Calculated properties

B2AlSb3 (P3m1) | MACE-MPA-0 (machine-learned potential) | formation energy: 0.31 eV per atom
C$_{2}$Na$_{2}$Pd (No. 164) | r2SCAN | shear modulus (Hill average): 21.52 GPa | Young's modulus (Hill average): 56.36 GPa | elastic constant C11: 50.07 GPa | elastic constant C12: 22.14 GPa | elastic constant C13: 17.06 GPa